First-principles data

Crystal  Symmetry  Theory  DMC correction to E$_{coh}$ [eV atom⁻¹]
As$_2$CaSi  No. 122  diffusion Monte Carlo on cohesion (with LDA's fixed nodes, against r²SCAN)  -0.07